{"formula": "Al3InP3Sb", "sg": "R3m", "case": "neutral In monovacancy, 32-atom cell, μ_i = μ_i(pure element)", "xc": "r²SCAN+rVV10", "defect formation energy [eV]": 4.01}